First-principles data

HSE06 gives the (100) facet of LaPdGeP (space group No. 129) (10.4 Å film) a density of states within about 0.2 eV of the Fermi level of 0.478 states/eV per atom.

r2SCAN gives a (100)-cut slab of BaCoNiP$_{2}$ (about 8 Å thick, with Ca for the outermost Ba) a density of states within about 0.2 eV of the Fermi level of 0.553 states/eV per atom.

r2SCAN+SOC gives the (100) facet of Zr$_{2}$WSi$_{2}$ (space group No. 127) (6.7 Å film) a density of states within about 0.2 eV of the Fermi level of 0.836 states/eV per atom.

PBEsol predicts that the (010) facet of MoRu$_{3}$Ni$_{2}$ (space group No. 38) (4.0 Å film) has a density of states within about 0.2 eV of the Fermi level of 1.384 states/eV per atom, a spin polarisation near the Fermi level of -3.02 % and a largest spin moment on one atom of 0.565 μB.

PBEsol gives Ca$_{3}$Zn$_{2}$Si$_{4}$ (space group No. 12) a density of states within about 0.2 eV of the Fermi level of 0.306 states/eV per atom, a shear modulus (Hill average) of 45.36 GPa, a Young's modulus (Hill average) of 110.1 GPa, a Poisson's ratio (Hill average) of 0.214, a longitudinal speed of sound in a polycrystal of 6.143 km/s and a transverse speed of sound in a polycrystal of 3.707 km/s.

r2SCAN+SOC gives the (100) facet of Ba$_{3}$In$_{2}$Ge$_{2}$ (space group No. 71) (11.2 Å film) a density of states within about 0.2 eV of the Fermi level of 0.963 states/eV per atom.

HSE06 predicts that the (11$\bar{2}$0) facet of Ti$_{6}$Ta$_{2}$Mo (space group No. 147) (3.9 Å film) has a density of states within about 0.2 eV of the Fermi level of 0.873 states/eV per atom.

r2SCAN gives Hf2ZrTiN2 (space group Amm2) a density of states within about 0.2 eV of the Fermi level of 0.411 states/eV per atom.

WC predicts that the (010) surface of Ta5Ru (space group Cmmm) (13.7 Å film) has a density of states within about 0.2 eV of the Fermi level of 0.903 states/eV per atom.

PBEsol gives the (11$\bar{2}$0) facet of CuGePS (space group No. 160) (5.6 Å film) a density of states within about 0.2 eV of the Fermi level of 0.390 states/eV per atom.

PBEsol gives the (11$\bar{2}$0) facet of BaGa (space group No. 194) (8.4 Å film) (remark: doubtful) a density of states within about 0.2 eV of the Fermi level of 1.071 states/eV per atom.

PBEsol predicts that the (010) facet of dimolybdenum carbide (space group No. 58) (5.2 Å film) has a density of states within about 0.2 eV of the Fermi level of 0.891 states/eV per atom.